Computed values

As1 Ga3 P2 in I-4m2, tetragonal, (100) face, thickness t = 5.8 Å
functional: LDA
E_vac − E_CBM: 5.22 eV

Al3 As3 Ga1 P1 in R3m, rhombohedral, (11-20) face, thickness t = 10.0 Å
functional: GGA-PBE
E_vac − E_CBM: 4.45 eV